{"compound": "Nb at the coincidence interface of Cu(111) with Si-terminated 3C-SiC(111)", "system": "substituting on the most compressed Cu site, one solute atom per 0.72 nm², matched at 13:9 surface cells, rotated by 13.9°, SiC strained by -1.4% and -1.4%", "method": "r2SCAN", "remark": "not checked against measurements; an idealized interface, with no sites tried inside the SiC", "segregation energy relative to a substitutional site in bulk Cu (negative = favorable segregation) [eV]": -0.22}
{"compound": "diamond cubic elemental silicon", "system": "bismuth-silicon pair (Bi_Si–Si_i), net spin 0 μB at charge +1 and 1 μB at charge 0, in a metastable form at charge 0", "method": "r2SCAN", "remark": "this method missed its lab check", "(0/+1) charge transition level above the VBM [eV]": 0.63, "(0/+1) charge transition level below the CBM [eV]": 0.14}
{"compound": "anatase TiO2:Y,Mo (2 Y and 1 Mo at Ti sites, 16-formula-unit cell)", "system": "lowest arrangement found, stress-free, space group P1, the ideal anatase cell's axes a ≤ b", "method": "PBEsol", "remark": "not checked against measurements; includes local shifts around the defects", "average polar shift of Ti in the a direction [Å]": 0.024, "average Ti polar off-centering along b [Å]": 0.013, "c component of the average Ti polar displacement [Å]": 0.001}
{"compound": "2H-molybdenum(IV) sulfide", "system": "carbon-rhenium pair (C_S–Re_Mo), 2H polytype, at the measured lattice, charge -1, Cs symmetry, local vibrational mode: the 3rd highest of 3", "method": "RPBE", "harmonic wavenumber [cm⁻¹]": 570}
{"compound": "missing O atom with 2 F atoms added, near the boundary of amorphous HfO2 on amorphous InGaZnO4", "system": "0.0 Å into the amorphous HfO2 from interface 1", "method": "TASK", "remark": "one site in one model; a metastable level in HSE06; includes a wider rearrangement of the stack; involves a charge at which the stack's own anions bond to each other; the same calculation in HSE06 missed its lab check", "thermodynamic charge-state transition energy (+2/+1) measured from the valence band top of amorphous InGaZnO4 [eV]": 1.11}
{"compound": "trinickel silicide", "space_group": "Pm-3m", "system": "Ta impurity, rich limits set by the pure elements or spontaneous vacancies, ignoring other compounds", "method": "PBEsol on r2SCAN geometries", "remark": "the same calculation in r2SCAN missed its lab check; this route is in doubt", "activation energy for Ni-vacancy-mediated diffusion at equilibrium under Ni-rich conditions, referenced to the most stable site [eV]": 4.83, "Si-rich equilibrium activation enthalpy of diffusion via V_Ni, with its most stable site as the zero of energy [eV]": 1.75}
{"compound": "decomposition of surface-bound CH3CH2OH to surface-bound CH3CH2O and H on Mo(110) with 2.7 coadsorbed CH2CHCH2 per nm²", "system": "1.12 nm² cell", "method": "r2SCAN+rVV10//rev-vdW-DF2", "remark": "not checked against measurements", "reaction energy with each species adsorbed separately [eV]": -1.74}
{"compound": "europium-doped tetragonal ZrO2 (space group P42/nmc) with Eu on 12.5% of its cation sites and compensating vacancies on 3.12% of its O sites", "system": "stress-free, one quasi-random Zr28Eu4O62 cell", "method": "LDA", "remark": "not checked against measurements", "short lattice constant of the pseudocubic cell [Å]": 5.082, "pseudocubic lattice parameter bpc, with apc ≤ bpc ≤ cpc [Å]": 5.087, "longest pseudocubic lattice parameter [Å]": 5.104}
{"compound": "the aqueous cleavage of the Si-Si bond of SiH2(SiH3)-SiH3 (a cluster model of silicon) by HF2⁻", "system": "2 further explicit waters, etchant at 1 mol/L, associative path", "method": "DLPNO-CCSD(T)/CBS//B3LYP-D4 plus ωB97M-V/SMD solvation", "remark": "this method missed its lab check", "free energy of the pre-reaction complex with respect to the isolated reactants at 25 °C [kJ/mol]": 31.7, "ΔG‡(TS1) vs. separated reactants (Si–F formation, 25 °C) [kJ/mol]": 78.3, "Gibbs energy change from the separated reactants to the first intermediate (adduct) at 25 °C [kJ/mol]": 71.4, "ΔG(separated reactants → Int2) at 25 °C, with the bond cleaved and a new substituent on the central atom [kJ/mol]": 104.0, "ΔG of TS3 vs. separated reactants (Si-O bond forming, 2 H transfers, 25 °C) [kJ/mol]": 113.0, "ΔGPC relative to isolated reactants (T = 25 °C) [kJ/mol]": -63.7}
{"compound": "F-43m phase of ZnTe with As-for-Te substitution at 6.25% of the Te positions (doping level 1.1×10²¹ cm⁻³)", "system": "periodic array of neutral dopants, at the undoped r2SCAN+rVV10 lattice", "method": "r2SCAN", "remark": "the same calculation in HSE06 missed its lab check", "SOC correction to m*_opt for the undoped host with rigid bands filled to the same hole density [%]": 21}
{"compound": "amorphous In-Ga-Zn oxide (In:Ga:Zn = 1:4:1)", "system": "O atom (bonded to 3 Ga at 1.87 to 2.03 Å), defect-free, quenched sample 4", "method": "LAK on r2SCAN geometries", "remark": "such values missed their lab check; a learned potential made the glass", "NQCC C_Q for ¹⁷O [MHz]": 5.28}
{"compound": "amorphous oxide of In and Ga in the atomic ratio 1:5", "system": "O atom (bonded to 3 Ga at 1.83 to 2.02 Å), defect-free, quenched sample 6", "method": "r2SCAN with semicore states", "remark": "such values missed their lab check; a learned potential made the glass", "NQCC C_Q for ¹⁷O [MHz]": 4.15}
{"compound": "monoclinic zirconium oxide", "space_group": "P21/c", "system": "chromium at the zirconium position (Cr_Zr), charge +2", "method": "r2SCAN", "remark": "metastable, as the same atoms form a lower defect; the ground state's spin is unsure", "net Bader charge of one zirconium atom located 3.2 Å from the centre of the defect [e]": 2.66, "net Bader charge of one zirconium atom located 3.4 Å from the centre of the defect [e]": 2.67, "net Bader charge of one zirconium atom located 3.5 Å from the centre of the defect [e]": 2.66, "average Bader charge of 2 Zr atoms 3.6 Å from the defect center [e]": 2.67, "partial charge q from Bader analysis of one O atom 3.6 Å away from the defect center, the lower in signed value of 2 types there [e]": -1.35, "mean net Bader charge of 2 oxygen atoms located 3.6 Å from the center of the defect (algebraically higher of 2 site types there) [e]": -1.29}
{"compound": "gas-phase loss of neutral oxolane from Co(CO)2(NO)(thf) on electron-impact ionization, giving Co(CO)2(NO)⁺ and 2 outgoing electrons", "system": "thf: tetrahydrofuran", "method": "PBE0-D3(BJ)//ωB97X-D3(BJ)", "remark": "not checked against measurements", "thermodynamic energy threshold E_thr at 0 K [eV]": 8.30}
{"compound": "In2O3 in the amorphous state", "system": "O atom (bonded to 4 In; to 3 In without the defect; 3.82 Å from the defect) at interstitial H (charge -1; as a hydroxyl; nearest metals In at 2.5 Å, In at 2.6 Å, In at 2.8 Å, In at 2.9 Å and In at 3.3 Å)", "method": "LAK on r2SCAN geometries", "remark": "such values missed their lab check; a learned potential made the glass; it may ionize in a larger cell; metals trap two of the electrons, and in HSE06 such forms are almost never as stable as charge +1", "NQCC C_Q for ¹⁷O [MHz]": 2.68}
{"compound": "reaction of InF2(H2O)–NHIn(OH)2(H2O) (model compound for InN) with HF and the H3O⁺ ion that cleaves the In–N linkage in water", "system": "3 further explicit waters, etchant at 1 mol/L, its parts already together, a path on which the metal first binds the new group", "method": "ωB97M-V/C-PCM//B3LYP-D4", "remark": "this method missed its lab check; includes the metal's uptake of water; the metal may hold too few waters; forms with a further bridge, which can be much lower, were left out", "free energy of the pre-reaction complex with respect to the isolated reactants at 25 °C [kJ/mol]": -141.8, "ΔG‡(TS1) vs. separated reactants (In–F formation, 25 °C) [kJ/mol]": -117.9, "ΔG of the intermediate vs. separated reactants (bond intact, new ligand other than H2O on the metal, 25 °C) [kJ/mol]": -163.3, "G(TS2) − ΣG(isolated reactants) for In–N bond breaking with 2 H transfers at 25 °C [kJ/mol]": -75.3, "ΔGPC relative to isolated reactants (T = 25 °C) [kJ/mol]": -186.8}